Relaxed structures from a DFT study of Zn on Ta's site in TaC (Fm-3m)

They can include metastable forms and reference structures, such as a clean host or a free molecule. Learned potentials proposed many of the starting structures, and made any amorphous part.

A periodic cell (C64Ta63Zn), relaxed in PBEsol:
128
Lattice="0 8.8778 8.8778 8.8778 0 8.8778 8.8778 8.8778 0" pbc="T T T"
Ta 2.201 0.001 2.203
C 2.218 2.221 2.219
Ta 4.437 2.221 2.219
C 4.437 4.44 2.216
Ta 6.656 4.44 2.219
C 6.656 6.659 2.219
Ta 8.876 6.676 2.202
C 8.876 8.879 2.23
Ta 4.437 0.001 4.438
Ta 2.217 2.221 4.439
C 4.437 2.218 4.438
Ta 6.656 2.221 4.438
C 2.214 4.44 4.438
Ta 4.437 4.44 4.438
C 6.659 4.44 4.438
Ta 8.876 4.44 4.438
C 4.437 6.662 4.438
Ta 6.656 6.66 4.439
C 8.876 6.664 4.436
Ta 11.095 6.66 4.439
C 6.66 8.879 4.436
C 11.091 8.879 4.435
C 8.876 11.095 4.436
Ta 8.876 8.88 4.464
Ta 6.673 0.001 6.674
Ta 4.436 2.221 6.658
C 6.656 2.221 6.657
Ta 8.876 2.205 6.674
Ta 2.217 4.44 6.658
C 4.437 4.44 6.66
Ta 6.656 4.441 6.658
C 8.876 4.438 6.662
Ta 11.095 4.441 6.658
C 2.218 6.659 6.657
Ta 4.437 6.66 6.658
C 6.655 6.658 6.656
Ta 8.876 6.66 6.658
C 11.097 6.658 6.656
Ta 13.314 6.66 6.658
C 4.434 8.879 6.662
Ta 6.656 8.879 6.658
C 8.876 8.879 6.673
Ta 11.095 8.879 6.657
C 13.317 8.879 6.662
C 6.655 11.1 6.656
Ta 8.876 11.099 6.658
C 11.097 11.1 6.656
C 8.876 13.321 6.662
Zn 8.877 0.003 8.877
Ta 6.672 2.204 8.877
C 8.876 2.232 8.877
Ta 11.079 2.205 8.877
Ta 4.437 4.44 8.877
C 6.66 4.438 8.877
C 11.091 4.438 8.877
Ta 13.315 4.44 8.877
Ta 8.876 4.466 8.877
Ta 2.201 6.676 8.877
C 4.434 6.664 8.877
Ta 6.656 6.66 8.877
C 8.876 6.675 8.877
Ta 11.096 6.659 8.877
C 13.317 6.664 8.877
Ta 15.55 6.677 8.877
C 2.229 8.879 8.877
Ta 4.462 8.879 8.877
C 6.671 8.879 8.877
Ta 8.876 8.879 8.877
C 11.08 8.879 8.877
Ta 13.289 8.88 8.877
C 15.523 8.879 8.877
C 4.434 11.095 8.877
Ta 6.656 11.099 8.877
C 8.876 11.084 8.877
Ta 11.096 11.099 8.877
C 13.317 11.095 8.877
C 6.66 13.321 8.877
Ta 8.876 13.293 8.877
C 11.091 13.321 8.877
C 8.876 15.527 8.877
Ta 8.876 2.205 11.08
Ta 6.656 4.441 11.097
C 8.876 4.438 11.093
Ta 11.095 4.441 11.097
Ta 4.437 6.66 11.096
C 6.655 6.658 11.098
Ta 8.876 6.659 11.097
C 11.096 6.658 11.098
Ta 13.314 6.66 11.097
C 4.434 8.879 11.093
Ta 6.656 8.879 11.097
C 8.876 8.879 11.082
Ta 11.095 8.879 11.097
C 13.317 8.879 11.093
Ta 15.551 8.879 11.08
C 6.655 11.1 11.098
Ta 8.876 11.099 11.097
C 11.097 11.1 11.098
Ta 13.314 11.099 11.097
C 15.534 11.099 11.097
C 8.876 13.321 11.093
Ta 11.095 13.318 11.097
C 13.314 13.318 11.094
C 11.096 15.537 11.097
Ta 8.876 4.44 13.316
Ta 6.656 6.66 13.316
C 8.876 6.664 13.319
Ta 11.095 6.66 13.316
C 6.66 8.879 13.319
Ta 8.876 8.88 13.291
C 11.091 8.879 13.319
Ta 13.315 8.879 13.316
C 8.876 11.095 13.319
Ta 11.095 11.099 13.316
C 13.315 11.096 13.316
Ta 15.534 11.099 13.317
C 11.092 13.318 13.316
Ta 13.315 13.318 13.316
C 15.537 13.318 13.316
C 13.314 15.54 13.316
C 8.876 8.879 15.524
C 11.096 11.099 15.535
Ta 13.315 11.099 15.536
C 13.315 13.318 15.538
Ta 15.534 13.318 15.536
C 15.534 15.537 15.535
Ta 8.876 6.676 15.552
Ta 11.079 8.879 15.552
